First-principles data

B3LYP-D4/C-PCM gives the aqueous Si(OH)F2-OSiH3 + OH⁻ reaction (Si–O cleavage, SiO2 cluster model) (cluster-continuum, 1 added explicit waters, etchant at 1 M, addition–elimination via an adduct) (remark: this method missed its lab check; with so few waters the barrier may be far off) a Gibbs energy rise at 25 °C (between the two points that set ωB97M-V's barrier) of 57.7 kJ/mol.
rev-vdW-DF2 predicts that AlI3 adsorbed on Al-terminated Al3Ti(110) precovered with 15.0 F per nm² (1.4 nm² surface supercell) (remark: the surface itself rearranges; it may split as it lands; the layer has a lower arrangement that the search missed; may include a further rebuilding of the surface) has a Al-I bond length within the adsorbate of 2.52 Å.
r2SCAN ΔSCF on HSE06 geometries gives a Ga atom (bonded to 3 N at 1.92 to 1.95 Å and 1 O at 1.97 Å; 4.0 Å from the defect's centre; 0.9 Å into the GaN from the interface at the Ga face (0001) of GaN) at an O vacancy (charge +2; 2.5 Å into the amorphous HfO2 from the interface at the Ga face (0001) of GaN) in a stack of HfO2 on GaN(0001) (remark: atoms' shifts narrowly missed their lab check; one small model of the interface) a core-level Ga 2p binding-energy shift (relative to the mean line inside the GaN without the defect) of 0.69 eV.
HSE06 ΔSCF on r2SCAN+rVV10 geometries predicts that a C atom (in C4H12NSi; bonded to 3 H and Si; one of 2 alike) of reacted SiMe2(NMe2)2 (split into C4H12NSi (on Ga and O) and C2H6N (on Ga)) on clean (010) surface of β-Ga2O3 (0.73 nm⁻² coverage) (remark: its lab check passed, but had no case like this; the surface is metastable, as it has a lower form; other products may be lower) has a core-level C 1s binding energy (from the vacuum level of the adsorbate-free surface, calibrated to one measured line) of 290.50 eV.
r2SCAN molecular dynamics predicts that one impact of a neutral 25 eV Ar atom on H-passivated Si(100) (2×1), one H per dimer atom, after 6.8 per nm² of H-to-Cl exchange (impinging normally, impact parameters 1.95 Å (Cl, 1.9 Å above the top) and 1.23 Å (Si, 2.5 Å below the top), slab 0 K) (remark: one trajectory, not a mean) has a greatest depth of the Ar (below the host's highest atom, negative above it) of 1.44 Å, a closest approach of the projectile to any Cl atom of 2.15 Å, a closest approach of the projectile to any Si atom of 1.70 Å, a greatest recoil energy of any of the slab's Si atoms of 6.21 eV and a greatest recoil energy of any of the slab's Cl atoms of 2.01 eV.
HSE06 on r2SCAN+rVV10 geometries gives Zn+Ge co-substituted rocksalt GaN (cation-site fractions: 12.5% Zn, 12.5% Ge) (zero stress, one Ga36Zn6Ge6N48 special quasirandom structure (SQS)) (remark: this method missed its lab check) a calculated band gap (counting any defect levels) of 1.4 eV.
r2SCAN ΔSCF on r2SCAN+rVV10 geometries gives a surface Al atom (bonded to 3 N, and to N of the adsorbate; 0.1 Å above the adsorbate-free surface's top heavy atom; Al-N 1.87 to 1.89 Å, Al-adsorbate N 1.87 Å; one of 2 alike) beside reacted Sn(NMe2)4 (split into C4H12N2Sn (on Al and N), C2H6N (on Al and N) and C2H6N (on Al)) on clean (10-10)-oriented AlN surface (0.59 nm⁻² coverage) (remark: its lab check passed, but had no case like this; its calibration, in a metal, may not carry over; other products may be lower) a core-level Al 2p3/2 binding energy (from the vacuum level of the adsorbate-free surface, calibrated to one measured line) of 77.74 eV.
r²SCAN predicts that an O atom (bonded to 2 Ga and 1 Zn at 1.81 to 1.90 Å) in amorphous In-Ga-Zn oxide (In:Ga:Zn = 1:2:1) (defect-free, quenched sample 8) (remark: such values missed their lab check; a learned potential made the glass) has a quadrupole coupling C_Q of ¹⁷O of 5.64 MHz and a field-gradient asymmetry η of 0.47.
r2SCAN ΔSCF gives an In atom (with a share of the trapped electrons; neighbours O at 2.16, 2.21 and 2.33 Å; H at 1.91 Å; nearest metal Ga at 2.55 Å; 1.74 Å from the defect) at an O vacancy holding one H (charge -1; as H on metal; the missing O was bonded to 2 In, 1 Ga and 1 Zn; nearest metals In at 1.7 Å, Zn at 2.2 Å, Ga at 2.3 Å, In at 3.1 Å and Ga at 3.4 Å) in amorphous InGaZnO_x (In/Ga/Zn molar ratio 2/3/1) (remark: not checked against measurements; a learned potential made the glass; it may ionize in a larger cell; metals trap two of the electrons, and in HSE06 such forms are almost never as stable as charge +1; without the cell's charged background, about 0.2 eV higher per unit of positive charge) a core-level In 3d binding-energy shift (relative to its element's mean in the defect-free film) of -0.41 eV.
DD-PBE0 predicts that interstitial Cl in amorphous InGaZnO4 of low density (4.75 g/cm³) (at a site where it rests at charge -1 as a chloride ion, with Cl bonded to Zn at 2.42 Å, In at 2.66 Å, Fermi level at the conduction band minimum, against ½Cl2) (remark: a learned potential made the glass; not checked against measurements; one site in one model; includes a lasting rearrangement of the glass) has a formation energy (charge -1) of -2.36 eV.
HSE06 ΔSCF on r2SCAN geometries predicts that an In atom (neighbours O at 2.12, 2.13, 2.15, 2.29, 2.29 and 2.31 Å; nearest metal Ga at 2.96 Å) in a-InGaO (In:Ga = 1:1) (pristine, quenched model 8) (remark: not checked against measurements; a learned potential made the glass) has a core-level In 3d binding-energy shift (relative to its element's mean in the defect-free film) of 0.11 eV.
PBEsol on r2SCAN+rVV10 geometries gives a shorted capacitor of polar (Pca21) Hf0.5Zr0.5O2 (001) between N-ended MoN(0001) electrodes (8 cation planes thick, ordered alloy, NiAs-type MoN strained to fit the film, abrupt single-domain model, polarization counted from cubic fluorite) (remark: the same calculation in r2SCAN+rVV10 missed its lab check; the electrode is strained by up to 8.1%; an electrode reconstructed; includes any change in the interface's bonding) a change in the electron barrier on polarization switching (pointing away from the electrode minus toward it) of -0.68 eV.
ωB97M-V//ωB97X-D3(BJ) gives gaseous CoCp(CO)(py)⁻ (doublet, anion of: carbonyl(cyclopentadienyl)(pyridine)cobalt) (remark: spin-contaminated) an electronic energy of the quartet relative to the doublet of 0.15 eV.
ωB97M-V//ωB97X-D3(BJ) gives the gas-phase dissociative electron attachment e⁻ + Co(MeCp)(C4H6) → Co(C4H6) + MeCp⁻ (ligand: butadiene) (remark: not checked against measurements; the double hybrid and the other functionals disagree; a ground state's spin is unsure) a thermochemical threshold energy at 0 K of 2.24 eV.
HSE06 predicts that interstitial Si in 3C-SiC (space group F-43m) (3C polytype, charge +3, spin 1/2, about C3v symmetry, nucleus: C with 5 Si at 1.82 to 2.02 Å, 1.82 Å from the atom with the most spin) (remark: the cell is far too small for this state) has an isotropic ¹³C hyperfine coupling a of 63.7 MHz, an axial ¹³C hyperfine coupling b (A∥ = a + 2b) of 0.14 MHz, a net spin on the atom (in its Voronoi cell) of 0.009 electrons and a net s spin on the atom (in its PAW sphere) of 0.008 electrons.
LC-ωPBE-D3(BJ)/SMD//B3LYP-D4 gives Ge–Si bond cleavage in GeH2(OH)-SiH3 (SiGe cluster model) by OH⁻ and N(CH3)4⁺ in aqueous solution (3 extra explicit H2O, preassociated etchant at 1 mol/L, alternative to the lowest path found, direct route, no adduct) (remark: this method missed its lab check; ωB97M-V's barriers for Ge and SiGe are far above those from measured etch rates) a Gibbs energy barrier at 25 °C (largest rise from the reactants or any minimum reached first) of 102.8 kJ/mol.
r2SCAN+rVV10 gives a slab model of the monoclinic Hf0.5Zr0.5O2 (-111) surface (P21/c, free-standing, 6 cation layers) (Hf and Zr in alternate planes, with 2 H2O taken up on each face, doped with 2 Y for Hf and 1 O vacancy per 44 Å² cell, dopants in the outermost cation layer at the face with the higher vacuum level before doping) (remark: not checked against measurements) a mean effective coordination number of Y of 6.0, a mean bond length of Y of 2.271 Å, a mean Bader charge of Y of 2.24 e, a shortest distance from Y to Y of 3.60 Å, a shortest distance from Y to O vacancy of 3.78 Å and a mean change in the bond vectors far from the dopants of 0.01 Å.
HSE06 predicts that oxygen vacancy with incorporated fluorine near the interface between amorphous La2O3 and the amorphous SiO2 beneath it (1.8 Å from interface 1 on the amorphous La2O3 side) (remark: one site in one model; this method missed its lab check) has an isotropic O-17 hyperfine coupling of the atom with the most spin (charge state +2) of -85.0 MHz.
DD-r2SCAN gives Lu on Hf's site next to Nb on Hf's site in monoclinic HfO2 (space group P21/c) (in its lowest form at each charge) (remark: the supercell may bias an open shell's anisotropy; not checked against measurements) a slope of the formation energy with tensile biaxial strain in the (001) plane (charge -1, Fermi level at the valence band top) of -92 meV/% and a slope of the formation energy with tensile strain under uniaxial stress along [100] (charge -1, Fermi level at the valence band top) of -70 meV/%.
DD-PBE0 on HSE06 geometries predicts that an Ir-on-Si substitution (Ir_Si) in low quartz (silica) (charge -1, spin 1, about C2 symmetry, nucleus: Si with 4 O at 1.60 to 1.63 Å, 3.03 Å from the atom with the most spin, mean of 2 alike) has a net spin on the atom (in its Voronoi cell) of 0.001 electrons.
optB88-vdW//rev-vdW-DF2 gives Ru(CH3)Cp(CO)2 adsorbed on Ru(0001) precovered with 6.3 CH3 per nm² (1.59 nm² cell) (remark: the same calculation in rev-vdW-DF2 missed its lab check on clean surfaces; the layer rearranges into a higher form than its reference, and a lower one may exist; it may split as it lands; the search may have missed a lower arrangement of the layer) a change in adsorption energy from the clean surface (positive if weaker) of 1.26 eV.
r²SCAN predicts that a Zn atom (bonded to 5 O; 2.93 Å from the defect) at interstitial H (charge +1; as a hydroxyl; nearest metals Zn at 2.4 Å, In at 2.5 Å, In at 2.6 Å, In at 2.7 Å and Zn at 2.8 Å) in a-InZnO (In:Zn = 2:1) (remark: such values missed their lab check; a learned potential made the glass) has a quadrupole coupling C_Q of ⁶⁷Zn of -10.7 MHz and a field-gradient asymmetry η of 0.68.
harmonic transition-state theory on optB88-vdW//rev-vdW-DF2 predicts that the elementary step CH2CHN(CH2)CH2* + * → CH2CHNCH2* + CH2* on Al-terminated Ni2Al3(10-11) (remark: the same calculation in rev-vdW-DF2 missed its lab check on barriers) has a log10 of the forward rate constant in s⁻¹ (200 °C) of -1.5, a log10 of the forward rate constant in s⁻¹ (300 °C) of 1.2, a log10 of the forward rate constant in s⁻¹ (400 °C) of 3.1 and a log10 of the backward rate constant in s⁻¹ (300 °C, per site at unit coverages) of -8.9.
rev-vdW-DF2 gives the band of the antisymmetric deformation of CH3 bonded to C (mixed with the bend of CH bonded to two C and Ru; 3 modes per cell) at the reacting site after the step N-H* + Ru(EtCp)(dmpd) → N-Ru(EtCp)* + Hdmpd (dmpd = 2,4-dimethylpentadienyl) on β-Si3N4(0001) with 6.0 NH2 and 6.0 NH per nm² (1.5 nm² cell) (remark: such values missed their lab check in r2SCAN+rVV10; the product may have lower forms) a harmonic wavenumber (intensity-weighted mean) of 1443 cm-1.
TASK on r2SCAN geometries gives CdTe (F-43m) with Al on 3.12% of the Cd sites (4.5×10²⁰ cm⁻³) (periodic array of neutral dopants, at the undoped r2SCAN+rVV10 lattice, no spin-orbit coupling) (remark: not checked against measurements; the sampled k-points may miss some valleys) a Fermi level above the conduction band edge (undoped host with as many electrons in jellium) of 0.888 eV.
r2SCAN+rVV10 predicts that the band of the Ge-O stretch of OH bonded to Ge (3 modes per cell) at the reacting site after the step O-H* + SiMe3(NMe2) → O-SiMe3* + HNMe2 on Ge(100)-(2×1), with one OH and one H on each dimer, and every OH on the same side of the row (1.3 nm² cell) (remark: not checked against measurements; the product may have lower forms) has an infrared intensity (per cell, field normal to the surface) of 51 km/mol.
PBEsol gives the band of the bend of GaH bonded to three N (mixed with the antisymmetric Ga-N stretch of NH bonded to three Ga; skeletal bend at NH bonded to three Ga; one mode per cell) at the reacting site before the step H* + H* → H2(g) (at two bonded surface atoms (Ga-H and N-H)) on otherwise clean GaN(10-10) (1.3 nm² cell) (remark: not checked against measurements; rough, from few k-points) an infrared intensity (per cell, summed over both in-plane directions) of 8.6 km/mol.
r²SCAN predicts that La-substituted Pbca ZrO2 (antipolar orthorhombic), La/(all cations) = 12.5%, compensating O vacancy site fraction = 3.12% (epitaxially strained to the (001) plane of the polar phase at +2% biaxial strain, in its own lowest-energy orientation, single Zr28La4O62 SQS) (remark: not checked against measurements; the polar phase is strongly distorted) has an energy relative to the polar Pca21 film of -11.8 meV per formula unit.
harmonic transition-state theory on rev-vdW-DF2 gives the reaction NiCl2* + Al* → AlCl* + NiCl* on Al/Ni-terminated NiAl(110) precovered with 12.8 Al per nm² (0.94 nm² cell) (remark: this method missed its lab check on clean surfaces' barriers; it may split as it lands; the surface itself rearranges; the barrier may be too low, as DFT didn't follow the whole path; a lower minimum lies just before the saddle; DFT didn't follow the whole path; may be too fast, as any rise to the separated fragments isn't counted) a log10 of the forward rate constant in s⁻¹ (200 °C, per site at unit coverages) of 13.0, a log10 of the forward rate constant in s⁻¹ (300 °C, per site at unit coverages) of 13.1 and a log10 of the forward rate constant in s⁻¹ (400 °C, per site at unit coverages) of 13.1.
PBE0-D3(BJ) on r2SCAN+rVV10 geometries predicts that the reaction Si-Si + H2S → Si-SH + H-Si of one molecule with one Si-Si bond in non-crystalline SiC hydrogenated to 42 at.% H (cell formula Si40C44H60) (at one 2.39 Å bond picked for a low product, with the attacked Si bonded to 2 C and 2 Si, and the leaving Si to 1 H, 2 C and 1 Si at angles of 98°, 116° and 116° to the bond) (remark: the same calculation in r2SCAN+rVV10 missed its lab check on reaction energies; the glass is a bond-switching model) has a reaction energy (from the free gas and the empty glass, negative if favourable) of -0.13 eV.
r²SCAN gives interstitial Y in amorphous Si2N2O (charge state +1, E_F at midgap, averaged over the lowest-energy site of each cell) (remark: not checked against measurements; a learned potential made the glass; the guest binds to a flaw of the glass in some cells; the glass settled further in some cells) a solution energy (against bulk Y) of -2.67 eV and a solution energy (against a free Y atom) of -6.78 eV.
LAK on r2SCAN geometries predicts that an O atom (bonded to 2 Ga and 1 Zn; 3.30 Å from the defect) at an O vacancy holding one H (charge +1; as H on metal; the missing O was bonded to 2 Ga and 1 Zn; nearest metals Ga at 1.7 Å, Ga at 2.2 Å, Zn at 2.7 Å, Ga at 2.9 Å and Ga at 3.5 Å) in amorphous InGaZnO_x (In/Ga/Zn molar ratio 1/4/1) (remark: such values missed their lab check; a learned potential made the glass) has a quadrupole coupling C_Q of ¹⁷O of 3.04 MHz.